DFT results

## Si(100)-2×1 surface saturated with H–Si–Si–OH dimers, all oriented the same way within a row, C atom (in a molecule with no bond to the surface; bonded to H and 2 O) of intact adsorbed HCOOH, coverage 0.85 per nm²
r2SCAN ΔSCF on r2SCAN+rVV10 geometries results
remark: not checked against measurements; at best metastable, as a reacted form is lower; less sure, as electrons probably drifted into a level that the hole pulls down; a charge-transfer final state, so the main line may lie higher
C 1s XPS chemical shift with respect to C bound to H and 2 O in gas-phase HCOOH: -2.95 eV
final-state (screening) part of the C 1s shift (relative to C bonded to H and 2 O in gaseous HCOOH): -3.04 eV

## gaseous RhF(NH2), name: amidofluororhodium
PBE0-D3(BJ)//ωB97X-D3(BJ) results
remark: not checked against measurements
VDE (anion): 2.03 eV

## CH2OH on the Si-terminated PtSi(011) surface (axes b < a < c)
RPBE//rev-vdW-DF2 results
remark: the same calculation in rev-vdW-DF2 missed its lab check
formation energy E_f with respect to gaseous CH4, H2O and H2: 1.04 eV

## the gas-phase ion-pair formation e⁻ + SnCl2(NMe2)2 → SnCl2(NMe2)⁻ + NMe2⁺ + e⁻
PBE0-D3(BJ)//ωB97X-D3(BJ) results
remark: not checked against measurements; a ground state's spin is unsure; the ion is taken intact, though it has a lower isomer
thermodynamic energy threshold E_thr at 0 K: 7.67 eV

## tetragonal pentamolybdenum trisilicide (Mo5Si3) [I4/mcm], 0.2 at.% excess Si
RPBE + transition-state theory with r2SCAN vibrations results
remark: the same calculation in r2SCAN missed its lab check on diffusion in compounds; a lower path may exist
Arrhenius activation energy of the basal-plane mass-transport diffusion coefficient of Mo (not the tracer coefficient) at 300 °C: 4.61 eV
common logarithm of the basal-plane net-transport diffusivity (not the tracer value) of molybdenum in cm²/s at 100 °C: -63.7
common logarithm of the basal-plane net-transport diffusivity (not the tracer value) of molybdenum in cm²/s at 300 °C: -42.3
common logarithm of the basal-plane net-transport diffusivity (not the tracer value) of molybdenum in cm²/s at 400 °C: -36.3

## an isolated pair of neutral Be and B atoms, lowest electronic state found, relative to the separate atoms
scalar-relativistic r2SCAN results
remark: not checked against measurements
two-body interaction energy at 1.2 Å separation: 3.159 eV
two-body interaction energy at 1.3 Å separation: 1.077 eV
two-body interaction energy at 1.4 Å separation: -0.227 eV
two-body interaction energy at 1.5 Å separation: -0.980 eV

## pristine (-111) facet of monoclinic-phase ZrO2, ordered monolayer of the phosphonic acid C4H11O3P (R-PO(OH)2 → RPO3H* + H*, R = butyl, H* on a surface anion)
r2SCAN+rVV10 on rev-vdW-DF2 geometries results
remark: this kind of calculation missed its lab check; at one density or more, a proton has passed between the heads, so the equation gives their average form; at one density or more, protons moved, so the layer isn't quite the equation's product
surface density that minimises the energy per molecule, of the two values 2.25 and 4.51: 2.25 molecules/nm²

## clean C54-TiSi2(001) surface, reaction C3H9Si* + H2O → C3H10Si + OH* at a full inhibitor layer of (dimethylamino)trimethylsilane (bound by SiMe3(NMe2) → SiC3H9* + C2H6N*; 1.3 per nm²), 1.57 nm² cell, gas at 10 Pa
transition-state theory on r2SCAN+rVV10 results
remark: this method missed its lab check on layers' densities and losses; the slab has a lower form; with estimated vibrations
common logarithm of the net per-site reaction rate in s⁻¹ at 150 °C, competition from other reactions ignored: 3.1
common logarithm of the net per-site reaction rate in s⁻¹ at 250 °C, competition from other reactions ignored: 2.7
common logarithm of the net per-site reaction rate in s⁻¹ at 350 °C, competition from other reactions ignored: 2.5
common logarithm of the net per-site reaction rate in s⁻¹ at 450 °C, competition from other reactions ignored: 2.3

## w-aluminium nitride, nickel substituting for aluminum (Ni_{Al}), net spin 3 μB at charge 0 and 2 μB at charge -1
r2SCAN meta-GGA results
remark: from an extrapolated curve; such barriers missed their lab check, and real ones can be far lower
Eb,n (classical, CC diagram, q = 0 before capture): 2.14 eV

## +2 charge state of a peroxide created by self-trapping of holes in a-In-Zn-O (In-to-Zn ratio of 1 to 5), on atoms within a few Å of an O site at the top of the valence band, originally bonded to Zn at 1.89 Å, Zn at 1.91 Å, Zn at 1.93 Å
HISS results
remark: a learned potential made the glass; not checked against measurements, and a related check on crystals missed; one site in one model
Ec − ε(0/2+): 2.15 eV
ε(0/2+) − Ev: 0.77 eV

## solid Ga2(C8H14BO)2(tBu)4 (C8H14BO has SMILES [O-]B1C2CCCC1CCC2), molecular crystal, space group P1, 1 formula unit per primitive cell
rev-vdW-DF2 results
density: 1.319 g/cm³

## initially bare Cu(110), after adsorbing 8.4 H per nm², 0.72 nm² cell
r2SCAN+rVV10 results
remark: this method missed its lab check on level shifts
φ: 5.05 eV
ΔWF vs. unmodified surface: 0.51 eV

## (-111) facet of monoclinic HfO2 hydroxylated to 2.3 terminal and 2.3 bridging OH sites per nm², band of the O-H stretch of hydrogen-bonded OH bonded to two Hf (2 modes per cell) at the reacting site before the step OH* + EtSH → SEt* + H2O, 1.3 nm² cell
DFT (PBEsol) results
remark: not checked against measurements; rough, from few k-points
IIR per cell (in-plane, x + y): 5000 km/mol

## H2S adsorbed on GaAs(100)-(2×2), ending in As-S pairs, coverage 0.78 per nm², intact
r2SCAN+rVV10 results
remark: not checked against measurements
E_slab+ads − E_slab − E_ads,free: -0.38 eV

## amorphous Al2O3 with 7.2 F per nm², ligand transfer F* + AlCl(CH3)2 → CH3* + AlFCl(CH3), which hands CH3 to a top Al atom (originally bonded to 2 O and 2 F), 1.11 nm² cell
rev-vdW-DF2//r2SCAN+rVV10 results
remark: not checked against measurements; one patch of a glass that a learned potential made; the surface is metastable, as it has a lower form
adsorption energy of the reactant in the initial state, negative when bound: -1.71 eV
ΔEr from isolated reactants to desorbed products: -0.15 eV
ΔE from separated reactants to adsorbed products, prior to desorption: -1.25 eV
desorption energy of the gaseous reaction product: 1.10 eV

## am-InGaZnO4, Ga atom (bonded to 4 O; 3.80 Å from the defect) at interstitial H (charge -1; as H on metal; nearest metals Ga at 1.8 Å, In at 2.0 Å, Zn at 2.3 Å, Ga at 2.9 Å and In at 3.2 Å)
r2SCAN meta-GGA results
remark: such values missed their lab check; a learned potential made the glass; usually not the lowest form at this charge; includes a lasting rearrangement of the glass; the sign means little, as η is near 1
C_Q(⁷¹Ga): 17.3 MHz
η (EFG): 0.99

## elementary step MoO2F2* + Al* → MoO2F* + AlF* on Mo(110)
rev-vdW-DF2 results
r(Mo···F) of the scissile bond in the transition structure: 1.95 Å
length of the forming F-Al bond in the transition state: 2.73 Å
modulus of the imaginary harmonic frequency of the transition structure on a rigid slab: 94 cm-1
net Bader charge of the adsorbate at the transition state: -1.52 e
ΔZPE‡ (forward): 0.00 eV

## H-covered In0.5Ga0.5P(001)-2×2, band of the P-H stretch of PH bonded to Ga, In and P (one mode per cell) at the reacting site before the step PH3(g) + H* → PH2* + H2(g) (at a surface P atom; with one H on each dimer), 1.3 nm² cell
r2SCAN+rVV10 results
remark: not checked against measurements
absolute IR intensity A per cell (E-field perpendicular to the surface): 1.4 km/mol

## the reaction CH3N* → CH3* + N* on W(110)
optB88-vdW//rev-vdW-DF2 results
remark: not checked against measurements
energy change of the surface reaction, each species adsorbed on its own: -0.43 eV

## amorphous SiO2 with one OH group per six Si atoms (Si36O75H6 model), reaction Si-OH + H2O → Si-OH + H2O of one molecule with one Si-OH bond, at one 1.62 Å bond picked for a low transition state, with the attacked Si bonded to 4 O, and the leaving O to 1 H and 1 Si at an angle of 114° to the bond
r2SCAN+rVV10 results
remark: this method missed its lab check on reaction energies; the glass is a bond-switching model; an exchange, so it measures only a rearrangement of the glass
reaction free energy (25 °C, 1 bar of each gas, by-product in the gas phase): -0.07 eV
reaction free energy (400 °C, 1 bar of each gas, by-product in the gas phase): -0.09 eV
reaction free energy (900 °C, 1 bar of each gas, by-product in the gas phase): -0.11 eV

## diffusion of the Si vacancy along the coherent interface of C54 TiSi2(001) with O-terminated α-quartz SiO2(0001), matched at 1:1 surface cells, rotated by 0.1°, SiO2 strained by -2.9% and -3.4%, with a the shortest axis and c the longest
r2SCAN meta-GGA results
remark: this method missed its lab check; an idealized interface
segregation energy referenced to the identical defect in bulk TiSi2 (negative values favor segregation): -2.41 eV

## OH-terminated SiO2(101) (α-cristobalite, single silanols, 4.9 OH nm⁻²), etch step (*O)3Si(CH3) + HF(g) → (*O)2SiF(CH3) + *OH (HF breaking the Si-O back bond), 1.63 nm² cell
transition-state theory on RPBE//r2SCAN+rVV10 results
remark: r2SCAN+rVV10 missed its lab check on barriers
log₁₀[r(1 Torr, 25 °C)/s⁻¹] for reaction from the gas phase (r per free site): -20.6
log₁₀[r(1 Torr, 250 °C)/s⁻¹] for reaction from the gas phase (r per free site): -10.8
log₁₀[r(1 Torr, 600 °C)/s⁻¹] for reaction from the gas phase (r per free site): -5.5
log10 of the elementary-step rate constant in s⁻¹ from the adsorbed state at T = 25 °C: -15.1
log10 of the elementary-step rate constant in s⁻¹ from the adsorbed state at T = 250 °C: -3.4
log10 of the elementary-step rate constant in s⁻¹ from the adsorbed state at T = 600 °C: 2.9

## a Si dangling bond (backed by three O) near the interface of SiO2 on Si0.75Ge0.25(001) strained to Si, 3.6 Å into the amorphous SiO2 from interface 2, total charge 0, reaction: Si• + HCl → Si-Cl + H
r2SCAN+rVV10 results
remark: one path at one site in one model; the released atom ends up bonded, not free; an end point may not be fully relaxed; the path dips below its start; not checked against measurements
EIS relative to neutral DB + HCl(g): -0.50 eV

## beta-W-type Nb3In, r2SCAN structure
HSE06 hybrid DFT results
remark: the lattice has imaginary phonons at 295 K in one or more functionals
⟨vF⟩: 3.49 ×10⁵ m/s